HfN₃SnY (Cm, monoclinic)
functional: r2SCAN+rVV10
density ρ: 7.11 g/cc
E_compound − E_competing phases: 72 meV/atom
atomization energy per atom: 6.19 eV atom⁻¹
N(EF): 0.10 per eV per atom

TiSn3Sb5 (Cmmm)
functional: r2SCAN+rVV10
density ρ: 7.07 g/cc
E_compound − E_competing phases: 62 meV/atom
atomization energy per atom: 3.35 eV atom⁻¹
N(EF): 0.37 per eV per atom

Ge2NbO6 (P21/c)
functional: r²SCAN
density ρ: 6.10 g/cc
E_compound − E_competing phases: 47 meV/atom
atomization energy per atom: 5.61 eV atom⁻¹

FeNi2Bi (Pmna)
functional: r2SCAN+rVV10
density ρ: 9.14 g/cc
E_compound − E_competing phases: 35 meV/atom
atomization energy per atom: 4.38 eV atom⁻¹
N(EF): 0.43 per eV per atom

Co₉MnSi₂Tm₅Zr (R3m, rhombohedral), NM calculation
functional: r²SCAN
density ρ: 10.22 g/cc
N(EF): 0.721 per eV per atom

Cu₆NiSn (Pmmn, orthorhombic)
functional: r²SCAN
density ρ: 9.31 g/cc
E_compound − E_competing phases: 52 meV/atom
atomization energy per atom: 3.91 eV atom⁻¹
N(EF): 0.31 per eV per atom

BaCo₈RuSi₄ (I4/mcm, tetragonal)
functional: r²SCAN
density ρ: 7.44 g/cc
E_compound − E_competing phases: 169 meV/atom
atomization energy per atom: 4.80 eV atom⁻¹
N(EF): 0.50 per eV per atom

Te₄Ti₄V (I4/m, tetragonal)
functional: r2SCAN+rVV10
density ρ: 6.57 g/cc
E_compound − E_competing phases: 4 meV/atom
atomization energy per atom: 4.59 eV atom⁻¹
N(EF): 0.51 per eV per atom

TaV3Cr2B4 (I4/m)
functional: r²SCAN
density ρ: 8.03 g/cc
E_compound − E_competing phases: 44 meV/atom
atomization energy per atom: 6.06 eV atom⁻¹
N(EF): 0.28 per eV per atom

RbAu (Fm-3m)
functional: r²SCAN
density ρ: 5.57 g/cc
atomization energy per atom: 2.33 eV atom⁻¹
lab value: RbAu (CsCl type, Pm-3m): density = 6.78 g/cm³

NO₂Zr₆ (Pnnm, orthorhombic)
functional: r²SCAN
density ρ: 6.84 g/cc
E_compound − E_competing phases: 20 meV/atom
atomization energy per atom: 6.72 eV atom⁻¹
N(EF): 0.50 per eV per atom

Hf₂O₆Sn (Pca2₁, orthorhombic)
functional: r2SCAN+rVV10
density ρ: 8.77 g/cc
E_compound − E_competing phases: 29 meV/atom
atomization energy per atom: 6.97 eV atom⁻¹

Ge₄Ni₁₇Se₄ (P4mm, tetragonal)
functional: r2SCAN+rVV10
density ρ: 8.37 g/cc
E_compound − E_competing phases: 13 meV/atom
atomization energy per atom: 4.70 eV atom⁻¹
N(EF): 0.42 per eV per atom

CaHO₄SiV (C2/c, monoclinic)
functional: r2SCAN+U
density ρ: 3.50 g/cc
E_compound − E_competing phases: 3 meV/atom

Ag₃ScTe₅Zr (P1̄, triclinic)
functional: r2SCAN+rVV10
density ρ: 6.83 g/cc
E_compound − E_competing phases: 20 meV/atom
atomization energy per atom: 3.92 eV atom⁻¹
N(EF): 0.02 per eV per atom

Ga₂Se (Pc, monoclinic)
functional: r2SCAN+rVV10
density ρ: 5.21 g/cc
E_compound − E_competing phases: 61 meV/atom
atomization energy per atom: 3.31 eV atom⁻¹
N(EF): 0.10 per eV per atom
lab value: Ga2Se (phase not stated): density = 5.02 g/cm³

Mn₂Pd (I4/mmm, tetragonal)
functional: r²SCAN
density ρ: 8.05 g/cc
atomization energy per atom: 3.86 eV atom⁻¹
N(EF): 0.67 per eV per atom

CuPtS2 (P2/m)
functional: r2SCAN+rVV10
density ρ: 7.51 g/cc
atomization energy per atom: 4.36 eV atom⁻¹

Sc₂Si (R3̄, rhombohedral)
functional: r²SCAN
density ρ: 3.21 g/cc
E_compound − E_competing phases: 17 meV/atom
atomization energy per atom: 4.94 eV atom⁻¹
N(EF): 0.61 per eV per atom

Fe₄La₃Sn₁₃ (Pm3̄n, cubic)
functional: r²SCAN
density ρ: 7.69 g/cc
E_compound − E_competing phases: 128 meV/atom
atomization energy per atom: 3.85 eV atom⁻¹
N(EF): 0.44 per eV per atom

Cl₆HgRe (R3, rhombohedral)
functional: r2SCAN+rVV10
density ρ: 4.84 g/cc
E_compound − E_competing phases: -18 meV/atom
atomization energy per atom: 2.97 eV atom⁻¹

Ni2CoS6 (P21/c)
functional: r²SCAN
density ρ: 4.56 g/cc
E_compound − E_competing phases: 10 meV/atom
atomization energy per atom: 3.96 eV atom⁻¹

P₄Sb₂Zn₃ (P1̄, triclinic)
functional: r2SCAN+rVV10
density ρ: 4.54 g/cc
E_compound − E_competing phases: 64 meV/atom
atomization energy per atom: 2.92 eV atom⁻¹

AlNZn (P1, triclinic)
functional: r²SCAN
density ρ: 4.85 g/cc
E_compound − E_competing phases: 50 meV/atom